First-principles data

Within HSE06@PBE, a (110)-oriented surface of 3C-SiC (space group F-43m) (H-terminated 4.6 Å slab) is found to have an ionisation energy of 5.9 eV.
Within HSEsol, a freestanding sheet of Pt1 S2 (space group P-3m1) (2L) is found to have an ionisation energy of 6.1 eV.